Computed values

HSE06 on r²SCAN geometries predicts that an O atom (bonded to 1 Ga and 2 Zn; 3.91 Å from the defect) at interstitial H (charge -1; as a hydroxyl; nearest metals Zn at 2.3 Å, Zn at 2.6 Å, In at 2.9 Å, In at 3.0 Å and In at 3.3 Å) in amorphous InGaZnO4 of low density (5.24 g/cm³) (remark: such values missed their lab check; a learned potential made the glass; metals trap two of the electrons, and in HSE06 such forms are almost never as stable as charge +1) has an oxygen-17 quadrupolar coupling C_Q of 4.35 MHz.
r²SCAN on HSE06 geometries gives a vacancy of O next to a vacancy of Zr in HfZrO4 (space group Pc) (polar orthorhombic phase, Hf and Zr in alternate (001) planes, charge -3, spin 1/2, on the O site with 1 Hf and 2 Zr at a mean 2.11 Å, about C1 symmetry, nucleus: Zr with 6 O at 2.00 to 2.28 Å, with the most spin) (remark: the isotropic part lacks core polarization; in a test radical the isotropic part was over 25% off the all-electron value) a ⁹¹Zr anisotropic hyperfine coupling constant b (A∥ = a + 2b) of -13.6 MHz.
rev-vdW-DF2 gives the band of the antisymmetric P-H stretch of PH2 bonded to Ge (one mode per cell) at the reacting site after the step PH3(g) → PH2* + H* (at the two atoms of one dimer (bare Ge and bare Ge)) on silicon (001) (clean, 2x1 reconstruction) (in-plane cell area of 2.4 nm²) (remark: the product may have lower forms) an ω_harm of 2271 cm^-1.
r²SCAN-D4//ωB97X-D3(BJ) predicts that the gas-phase protolysis Ni(CH2CHCH2)Cp + HCOOH → Ni(HCOO)Cp + CH3CHCH2 (remark: the same calculation in ωB97M-V missed its lab check on activation energies; spin-contaminated; part of the path wasn't followed, so the barrier may be higher) has an enthalpy of the singlet transition state relative to the separated reactants at 298 K of 48.5 kJ mol⁻¹.
a mean-field microkinetic model on optB88-vdW//rev-vdW-DF2 (worse than guessing on published processes) predicts that thermal atomic layer deposition of iridium on the Ir(111) surface with Ir(Me-amd)(CO)2 followed by O2 and then NH3 (doses: 10 Pa for 2 s then 100 Pa for 10 s then 100 Pa for 10 s, with 5 s purges, Me-amd: N,N'-dimethylacetamidinate) (remark: this model missed its lab check; the model has no sink for the precursor's carbon, so any that stays limits growth; self-limited growth, with solid C favoured; growth that counts as self-limited may still rise with the dose) has a net growth per cycle (GPC) of Ir at 200 °C of 2.0 atoms/nm².
transition-state theory on rev-vdW-DF2//r²SCAN+rVV10 predicts that the reaction CoCp(CO)2 → C7H4CoO2* + H* (by C-H scission; CoCp(CO)2 = dicarbonyl(cyclopentadienyl)cobalt) at a full inhibitor layer of acetylacetone (enol) (bound by Hacac → C5H7O2* + ½ H2; 2.5 per nm²) on bare Ru(0001) surface (in-plane cell area 1.57 nm², pressure of the gas 10 Pa) (remark: not checked against measurements; the inhibitors move aside, over an unknown barrier; with estimated vibrations) has an Arrhenius Ea of the reaction from the adsorbed state at 250 °C of 0.95 eV, a log10 of the rate constant from the adsorbed state in s⁻¹ at 250 °C of 2.5, a log10(k_rev/s⁻¹) at 250 °C of 9.4 and a log10 of the reactive uptake coefficient at 250 °C of -9.9.
DFT-PBEsol gives LuNi2Si2 (space group I4/mmm, #139) (structure optimized with r2SCAN) an areal ballistic conductance for transport normal to the (001) plane of 0.884 ×10¹⁵ S/m², an areal ballistic conductance for transport normal to the (100) plane of 0.705 ×10¹⁵ S/m², an areal ballistic conductance for transport normal to the (110) plane of 0.671 ×10¹⁵ S/m², an areal ballistic conductance for transport normal to the (101) plane of 0.749 ×10¹⁵ S/m² and an areal ballistic conductance for transport normal to the (111) plane of 0.701 ×10¹⁵ S/m².
HSE06-D3//r²SCAN+rVV10 gives Al(NMe2)3 adsorbed on amorphous HfO2 with 6.7 OH per nm² (non-dissociative adsorption, θ = 0.84 nm⁻²) (remark: not checked against measurements; one small patch, and a learned potential made the glass; counts from the monomer, though the vapour can be largely dimers; at best metastable, as a reacted form is lower in r2SCAN+rVV10) an adsorption energy, defined as E(adsorbate/surface) − E(surface) − E(free adsorbate) of -2.57 eV.
HSE06 on r²SCAN geometries predicts that an O atom (bonded to 2 In and 2 Zn; 3.85 Å from the defect) at an O vacancy holding two H (charge 0; as two H on metals; the missing O was bonded to 1 In and 3 Zn; nearest metals Zn at 1.8 Å, In at 2.1 Å, Zn at 2.1 Å, Zn at 2.6 Å and Zn at 3.5 Å) in amorphous indium gallium zinc oxide with an atomic ratio of In:Ga:Zn = 1:1:2 (remark: such values missed their lab check; a learned potential made the glass) has an oxygen-17 quadrupolar coupling C_Q of -2.33 MHz.
TASK on r²SCAN geometries gives SiGe (F-43m) with Tl replacing 3.12% of the Ge atoms (7.3×10²⁰ cm⁻³) (atomically ordered alloy, neutral dopants on a regular lattice, r2SCAN cell of the dopant-free crystal, SOC off) (remark: not checked against measurements) a Fermi energy below the valence band edge for jellium doping of the pure host to the same hole density of 0.329 eV.
r²SCAN+rVV10 predicts that the reaction Si-C + HF → Si-F + H-C of one molecule with one Si-C bond in organosilicate glass (SiCOH) with 25% of its bridges as Si-CH2-Si (Si32C16O48H32 model) (TS geometry, one site chosen for a low TS energy (before reaction: bond length 1.85 Å, Si under attack bound to 2 O and 2 C, departing C bound to 2 H and 2 Si at 107°, 108° and 120° from the bond)) (remark: the glass is a bond-switching model) has a Bader charge on the attacked Si atom of 3.05 e, a net Bader charge on the departing C of -1.31 e, a Bader charge on the F atom of the molecule of -0.81 e and a net atomic charge of the transferred H from Bader analysis of 0.42 e.
detailed balance with unit sticking on RPBE//rev-vdW-DF2 predicts that F(ads) on Mo(321) (remark: the same calculation in rev-vdW-DF2 missed its lab check on binding energies) has a log10 of the desorption rate constant in s⁻¹ at 200 °C of -41.9, a log10 of the desorption rate constant in s⁻¹ at 300 °C of -32.1 and a log10 of the desorption rate constant in s⁻¹ at 400 °C of -25.1.
r²SCAN+rVV10//rev-vdW-DF2 gives CH2C(O)CH2O(ads) → CH2C(O)CHO(ads) + H(ads) on the Cu(111) surface (remark: not checked against measurements) a ΔrE for separately adsorbed species of 0.51 eV.
scalar-relativistic Hartree-Fock predicts that a neutral K atom interacting with a neutral Ag atom in vacuum (b = 0 trajectory on the lowest electronic state found, as a function of relative translational energy) (remark: not checked against measurements) has an apsis of the collision at 1000 eV of 0.587 Å and an apsis of the collision at 3000 eV of 0.3984 Å.
HISS predicts that O vacancy decorated with 2 H atoms near the amorphous SiO2/amorphous InGaZnO4 interface (in the amorphous SiO2, 0.3 Å away from interface 1) (remark: one site in one model; one charge is only metastable; the same calculation in HSE06 missed its lab check) has a (+2/+1) charge transition level above the VBM of amorphous InGaZnO4 of 6.58 eV and a (+2/0) charge transition level above the VBM of amorphous InGaZnO4 of 3.91 eV.
DFT (r2SCAN) gives a niobium-on-yttrium substitution (NbY) in cubic yttrium oxide (Wyckoff 8a site, 6-fold coordinated by O, mean neighbour distance 2.28 Å) (remark: this charge state isn't settled; may be far off, from a poor partition) a Bader charge on Nb for defect charge state q = -2 of 1.54 e.
ωB97M-V//ωB97X-D3(BJ) gives the gas-phase ion-pair formation e⁻ + GeF4(PMe3) → GeF3(PMe3)⁺ (as loosely held pieces) + F⁻ + e⁻ (remark: not checked against measurements) a thermodynamic threshold (T = 0 K) of 6.92 eV.
r²SCAN+rVV10 gives lone iron adatom on suspended monolayer 1H-MoSe2 with a molybdenum monovacancy (at its landing site) (remark: this method missed its lab check) an absolute out-of-plane displacement from the sheet mid-plane of 0.00 Å.
a collision-limit estimate on PBE0-D3(BJ) predicts that the gas-phase reaction ZnCl(OH) → ZnCl + OH (remark: not checked against measurements) has an upper limit of log10 k∞ (k∞ in s⁻¹) at 200 °C of -25.6, an upper limit of log10 k∞ (k∞ in s⁻¹) at 300 °C of -18.1 and an upper limit of log10 k∞ (k∞ in s⁻¹) at 400 °C of -12.9.
HSE06 ΔSCF on r²SCAN geometries gives the complex formed by the hydrogen interstitial and the oxygen interstitial (H_{i}–O_{i}) in 4H-silicon carbide (4H polytype, charge -1, atom: Si with 1 H at 1.51 Å, 1 O at 1.63 Å and 3 C at 1.87 to 1.91 Å, 1.5 Å from the defect) (remark: such values missed their lab check; the frozen core may make Si's shifts 10 to 20% too large) a Si 2p BE shift referenced to the same crystallographic site in the pristine host of -0.91 eV and a Si 2p BE shift referenced to the mean over Si sites in the pristine host of -0.89 eV.
scalar-relativistic CCSD(T) gives a neutral Y atom interacting with a neutral Ta atom in vacuum (zero of energy at infinitely separated atoms, lowest electronic state obtained) (remark: not checked against measurements; lacks spin-orbit coupling, which matters here; less sure, as one determinant describes the pair poorly) an interaction energy at a separation of 2.2 Å of -1.215 eV.
r²SCAN + Landauer transport predicts that interstitial F at the Σ3 (112)[1-10] symmetric tilt grain boundary in fluorite CoSi2 (2.89 solute atoms/nm²) (remark: this method missed its lab check on pure metals' clean boundaries; may not be converged) has an impurity-induced excess boundary resistance (resistance × area) of 1.18 fΩ m², an areal resistance of 2.89 fΩ m², a mean reflection coefficient for electrons of 70.1 % and a Landauer–Büttiker conductance per unit area of 0.2427 ×10¹⁵ S/m².
transition-state theory on ωB97M-V//r²SCAN+rVV10 predicts that tricarbonyl(trimethylenemethane)ruthenium adsorbed on a full inhibitor layer of (dimethylamino)trimethylsilane (bound by SiMe3(NMe2) + H* → SiC3H9* + C2H7N; 2.8 per nm²), less one molecule per cell, on OH-terminated amorphous SiO2 (4.1 OH nm⁻²) (in-plane cell area 1.45 nm², pressure of the gas 10 Pa) (remark: not checked against measurements; one patch of a glass that a learned potential made; the slab has a lower form; with estimated vibrations) has a log10 θeq of the intact molecule at 250 °C, neglecting reactions of -7.6.
scalar-relativistic MP2 predicts that a neutral P atom interacting with a neutral Zr atom in vacuum (b = 0 trajectory on the lowest electronic state found, as a function of relative translational energy) (remark: not checked against measurements) has an apsis of the collision at 1000 eV of 0.525 Å and an apsis of the collision at 3000 eV of 0.3518 Å.
r²SCAN+rVV10 predicts that wurtzite AlN doped with 33.3% Gd on the cation sites ((0001)-oriented film at -2% biaxial strain, single Al32Gd16N48 special quasirandom structure, monodomain) (remark: this method missed its lab check) has an effective d33 of a film clamped by its substrate, along the film normal of 4.89 pm/V.
BEEF-vdW on rescaled rev-vdW-DF2 geometries gives I in place of one Si atom 0.3 Å below the Si-terminated C49-TiSi2(021) surface (axes a < c < b, I relaxes off the site) (remark: the same calculation in rev-vdW-DF2 missed its lab check on pure metals; the real surface would probably be partly covered by its own adatoms) an incorporation energy of I in place of Si (I supplied by gaseous HI minus ½ H2, displaced atom going to crystalline Si) of -1.05 eV and an E_segr from a like site at 5.1 Å depth to this site (negative if exothermic) of -4.49 eV.
HSE06 on r²SCAN geometries gives an O atom (bonded to 4 In; 2.67 Å from the defect) at an O vacancy holding two H (charge +2; as one H on metal and a hydroxyl; the missing O was bonded to 4 In; nearest metals In at 2.0 Å, In at 2.1 Å, In at 2.7 Å, In at 2.8 Å and In at 3.8 Å) in In2O3 in the amorphous state (remark: such values missed their lab check; a learned potential made the glass) an oxygen-17 quadrupolar coupling C_Q of -2.52 MHz.
r²SCAN+rVV10 predicts that the reaction B2H6(g) → BH3* + BH3(g) (dissociative adsorption; one BH3 stays on the Si atom) at the two atoms of one dimer (bare Si and bare As) on otherwise H-covered Si(001)-2×1 (2.36 nm² cell) (remark: this method missed its lab check on barriers; the products lie above the transition state; the saddle may be that of another motion) has an overall energy barrier including desorption (largest rise from any state to a later one) of 1.36 eV.
transition-state theory with Eckart tunneling on PW6B95-D3(BJ)//ωB97X-D3(BJ) predicts that the gas-phase reaction MoCl5 + Si(NH2)4 → Mo(NH2)Cl4 + SiCl(NH2)3 (second reactant: a molecular model of an amino group; surface modeled: silicon nitride) (remark: not checked against measurements; a lower saddle may exist; overstated, as the saddle lies below the reactants) has a common logarithm of the high-pressure limiting rate coefficient in cm³ molecule⁻¹ s⁻¹ at 100 °C of -15.7, a common logarithm of the high-pressure limiting rate coefficient in cm³ molecule⁻¹ s⁻¹ at 200 °C of -15.8, a common logarithm of the high-pressure limiting rate coefficient in cm³ molecule⁻¹ s⁻¹ at 300 °C of -15.9 and a common logarithm of the high-pressure limiting rate coefficient in cm³ molecule⁻¹ s⁻¹ at 400 °C of -15.9.
ωB97M(2)//PBE0-D3(BJ) gives the gas-phase reaction AlH3(NMe3) + HF → AlH2F(NMe3) + H2 a reaction enthalpy at 298 K of -181.1 kJ mol⁻¹.
r²SCAN+rVV10+SOC predicts that an interstitial of Te within the atomic layer of free-standing single-layer GaTe (remark: the same atoms are lower as another defect; one charge is never the lowest in HSE06 (negative U); such values missed their lab check) has a charge-state transition level (0/-) referenced to the VBM of 2.05 eV, a charge-state transition level (0/-) under the CBM of -0.33 eV, a Fermi-level position of the 0/-1 charge-state transition, with the vacuum level as zero of -3.36 eV, a charge-state transition level (-/2-) referenced to the VBM of 1.79 eV, a charge-state transition level (-/2-) under the CBM of -0.08 eV and a Fermi-level position of the -1/-2 charge-state transition, with the vacuum level as zero of -3.62 eV.
scalar-relativistic ωB97M-V predicts that a neutral Be atom interacting with a neutral Ga atom in vacuum (b = 0 trajectory on the lowest electronic state found, as a function of relative translational energy) (remark: not checked against measurements) has an apsis of the collision at 1 eV of 1.811 Å, an apsis of the collision at 3 eV of 1.583 Å, an apsis of the collision at 10 eV of 1.270 Å, an apsis of the collision at 30 eV of 0.969 Å, an apsis of the collision at 100 eV of 0.692 Å and an apsis of the collision at 300 eV of 0.4925 Å.